[PET-OMAD-S+D3(BJ) (machine-learned potential)] ordered Sc0.4Ga0.4Al0.2N in R3m, no. 160: minimum optical phonon frequency ω_min at the Γ point (imaginary modes negative) = 110.9 cm-1
[DFT-PBEsol] thortveitite-type magnesium pyroarsenate in C2/m, no. 12 (remark: doubtful): minimum optical phonon frequency ω_min at the Γ point (imaginary modes negative) = -95.79 cm-1
[Tersoff (force field)] SiGe in P63/mmc, +2.4% uniaxial strain along [11-20]: minimum optical phonon frequency ω_min at the Γ point (imaginary modes negative) = 75.24 cm-1
[PET-MAD-S 1.6 (machine-learned potential)] TiPtSi in Pnma, no. 62, ε_biax = +2% in the (010) plane, all other strains zero: minimum optical phonon frequency ω_min at the Γ point (imaginary modes negative) = 66.05 cm-1
[MACE-MPA-0 (machine-learned potential)] TiVSn2S8 in C2/m, no. 12: minimum optical phonon frequency ω_min at the Γ point (imaginary modes negative) = -77.14 cm-1
[GFN1-xTB (tight binding)] zirconium trisulfide (ZrS3) in P21/m, no. 11, -2% biaxial strain parallel to (001) (remark: doubtful: it relaxed to a cell whose proportions differ from the given one's by over 8%): minimum optical phonon frequency ω_min at the Γ point (imaginary modes negative) = 77.40 cm-1
[DFT-PBE] gallium(II) sulfide (GaS), 2D slab, -1.2% equibiaxial in-plane strain: minimum optical phonon frequency ω_min at the Γ point (imaginary modes negative) = 69.37 cm-1
[DFT (LDA)] boron phosphide (BP) in P63mc, no. 186, under an applied pressure of 10 GPa: minimum optical phonon frequency ω_min at the Γ point (imaginary modes negative) = 208.6 cm-1, average high-frequency dielectric constant = 9.120; vs experimental value: BP (zinc-blende, F-43m) at ambient pressure: electronic permittivity 8.2
[MACE-MPA-0 (machine-learned potential)] ordered Ir2Si0.5Ge0.5 in P-6m2, no. 187: minimum optical phonon frequency ω_min at the Γ point (imaginary modes negative) = -143.9 cm-1
[MACE-MPA-0 (machine-learned potential)] CsV2P2 in I4/mmm: minimum optical phonon frequency ω_min at the Γ point (imaginary modes negative) = 87.66 cm-1
[GFN1-xTB (tight binding)] ordered Sn0.5Ge0.5 in I-4m2, no. 119: minimum optical phonon frequency ω_min at the Γ point (imaginary modes negative) = 24.63 cm-1
[PET-OMat-S (machine-learned potential)] zinc indium telluride (ZnIn2Te4) in I-4, no. 82, under an applied pressure of 1.5 GPa: minimum optical phonon frequency ω_min at the Γ point (imaginary modes negative) = 49.82 cm-1